Simulation summary

| compound | space group | method | bulk modulus B [GPa] |
|---|---|---|---|
| ScHf3C2Se2 | P3m1, #156 | r2SCAN | 156 |